First-principles data

| compound | symmetry | system | method | remark | result |
|---|---|---|---|---|---|
| reaction Ru(CH2CHCHCH2)(PhEt)* → Ru(CH2CHCHCH2)* + PhEt* on Ru(10-11) | - | PhEt: ethylbenzene | harmonic transition-state theory on optB88-vdW//rev-vdW-DF2 | the same calculation in rev-vdW-DF2 missed its lab check on barriers; an adsorbate's ring lies on the surface, and has nearly left its metal | log10(kf/s⁻¹) at 200 °C 10.7; log10(kf/s⁻¹) at 300 °C 11.0; log10(kf/s⁻¹) at 400 °C 11.2 |
| Ir(cyclo[CH2CH2CHCHCH2CHCHCH])(EtCp)* → Ir(EtCp)* + cyclo[CH2CH2CHCHCH2CHCHCH]* on Ir(100) | - | - | harmonic transition-state theory on RPBE//rev-vdW-DF2 | DFT didn't follow the whole path | common logarithm of the rate constant of the back reaction in s⁻¹ per site, at 300 °C and unit coverages -14.0 |
| monoclinic HfO2 | - | (V_O + Ca_Hf) complex, O site with Hf coordination number 3 and average bond distance 2.08 Å, supercell moment 1 μB for charge -1, 0 μB for charge -2, metastable atomic arrangement for charge -2 | HISS + one-dimensional multiphonon theory with HSE06 coupling | such values missed their lab check badly, and real capture can be far faster | σn (direct multiphonon, 300 K, q = -1) 9.6e-18 cm² |
| SiC | P63mc | wurtzite, (0001)[1-100] shear, all other stress components relaxed | RPBE | not checked against measurements | engineering shear strain γm corresponding to the stress maximum 31.5 % |
| gallium and lanthanum co-doped zinc blende AlN, 4.17 at.% Ga and 4.17 at.% La on the cation sublattice | - | zero external stress, random alloy modelled by one Al44Ga2La2N48 SQS | r2SCAN | not checked against measurements | a-axis lattice parameter 4.425 Å |
| α-cristobalite SiO2(101) with a single-silanol density of 4.9 nm⁻² | - | band of the Si-O stretch of O bonded to Si and Y (the lower in wavenumber of 2 such; one mode per cell) at the reacting site before the step Y-O-H* + HfCl4 → Y-O-HfCl3* + HCl (earlier: YCp3 binds at O-H and loses Cp as CpH, then H2O replaces the grafted group's Cp with OH, releasing CpH (twice)), A_cell = 1.6 nm² | r2SCAN+rVV10 | one OH had gained or lost an atom beforehand, which the equation doesn't show; noisy force constants | Cartesian IFC between the bonded atoms in the bond direction 31.8 eV/Å²; fraction of the band's vibrational character from the assigned motion 80 % |
| amorphous-phase Zn2SiO4 | - | reaction Zn-O + HF → Zn-F + H-O of one molecule with one Zn-O bond, low-product bond of 2.03 Å, the attacked Zn in 4-fold O coordination, the leaving O linked to 1 Si and 2 Zn at 91° and 139° to the bond | r2SCAN+rVV10 | this method missed its lab check on reaction energies; a learned potential made the glass; other bonds change too; the search is unsure in glasses with a metal; the molecule splits at another bond first; the attacked bond doesn't fully break | overall reaction energy from the free gas molecule and guest-free glass to the product (negative if downhill) -1.76 eV |
| amorphous Si2N2O surface bearing 1.7 NH2 groups, 3.4 OH groups and 3.4 NH groups per square nanometer | - | etch step (*N)(*O)2Si(NH2) + HF(g) → (*N)(*O)2SiF + NH3(g) (HF replacing NH2), fourfold-coordinated Si, initially 1.63/1.64 Å from its O neighbors and 1.71/1.72 Å from its N neighbors, 1.71 Å bond dissociates, 1.18 nm² simulation cell | HSE06-D3(BJ)//r2SCAN+rVV10 | not checked against measurements; one patch of a glass that a learned potential made; one site of one small amorphous model; the surface is metastable, as it has a lower form | energy change on adsorption of the intact reactant (negative if bound) -0.92 eV |
| bare (100)-oriented germanium surface with asymmetric dimers in a primitive (2×2) pattern | - | surface Ge atom (bonded to 3 Ge, and to O of the adsorbate; 0.6 Å below the adsorbate-free surface's top heavy atom) beside intact adsorbed hexafluoroacetylacetone (enol), adsorbed at a surface density of 0.78 × 10¹⁴ per cm² | PBEsol ΔSCF on r2SCAN+rVV10 geometries | its lab check passed, but had no case like this; a 3p hole stands in for the 3d one | BE(Ge 3d5/2) relative to E_vac of the surface prior to adsorption (single-line experimental calibration) 34.43 eV; XPS chemical shift of Ge 3d5/2 from the substrate component 0.61 eV |
| amorphous Ga-Zn oxide (Ga:Zn = 5:1) | - | H atom (neighbours Ga at 1.58 Å (which has 3 O), Ga at 2.02 Å (4 O); nearest O at 2.48 and 2.58 Å) at an O vacancy holding two H (charge +2; as one H on metal and a hydroxyl; the missing O was bonded to 3 Ga; nearest metals Ga at 1.8 Å, Ga at 2.0 Å, Ga at 2.2 Å, Ga at 3.1 Å and Zn at 3.6 Å) | HSE06 on r2SCAN geometries | such values missed their lab check, which had only other elements; a learned potential made the glass | C_Q (e²qQ/h) of ²H 0.085 MHz; asymmetry parameter η of the electric field gradient tensor 0.14 |
| a single Pt adatom on Rh(111) under 1.5% of biaxial compression | - | - | r2SCAN+rVV10 | this method missed its lab check on metal adatoms; the slab's magnetism may be an artefact | energy of adsorption from the free atom (negative for stable adsorption) -4.955 eV |
| indium zinc oxide (amorphous, 2 In per 1 Zn) | - | O atom (bonded to 3 In and 1 Zn at 1.90 to 2.25 Å), pristine, quenched model 6 | r2SCAN | such values missed their lab check; a learned potential made the glass | ¹⁷O quadrupolar coupling constant C_Q 1.68 MHz; asymmetry parameter η of the electric field gradient tensor 0.68 |